Task: estimate the GGA-PBE result for AlNi$_5$Dy [Pnma].
Answer: length of lattice vector a 7.850 Å, length of lattice vector b 4.789 Å and c lattice constant 9.962 Å

Q: What does SevenNet-l3i5+D3(BJ) (machine-learned potential) give for Al2TeSe [R3m] (+1.5% shear strain between [11-20] and [0001])?
A: The E$_{strain}$ is 0.149 meV per atom and the shear component of the stress tensor is 0.111 GPa.

Task: estimate the r²SCAN result for CdBeSeTe [R3m].
Answer: near-Fermi-level density of states (DOS, window half-width ≈ 0.2 eV) 0.228 states/eV per atom and average v$_F$ 5.414 10⁵ m/s

Q: What does HSE06@PBE give for a sheet of GeSb2Se4 (remark: doubtful)?
A: The ionisation energy is 5.07 eV.

Q: What does SevenNet-0 (machine-learned potential) give for TiAl12 [Im-3]?
A: The K$_0$ is 77 GPa.

Task: estimate the B3PW91 result for B1 CaS (+2.25% shear, axes [110] and [001]).
Answer: calculated minimum direct band gap 5.130 eV
Experimentally, unstrained CaS (NaCl structure, Fm-3m) has a smallest direct gap of 5.34 eV (2 K, at X).

Q: What does GGA-PBEsol give for Ga$_2$Sc$_2$YN$_5$ [R$\bar{3}$m]?
A: The lowest Γ-point phonon frequency excluding acoustic modes (imaginary reported as negative) is 77.22 cm-1, the mean clamped-ion dielectric constant is 9.424 and the long-wavelength index of refraction (isotropic average) is 3.070.

Task: estimate the GGA-PBEsol result for Al$_2$In$_2$N$_3$P [Pmm2].
Answer: volume 14.8 Å^3/atom